{"compound": "anatase (titanium dioxide)", "system": "molybdenum-for-titanium substitution", "method": "DD-RSH-CAM", "shortest Mo–O bond length, q = +2 [Å]": 1.86, "displacement of Mo from the lattice site in charge state +2 [Å]": 0.00, "shortest Mo–O bond length, q = +1 [Å]": 1.82, "displacement of Mo from the lattice site in charge state +1 [Å]": 0.10}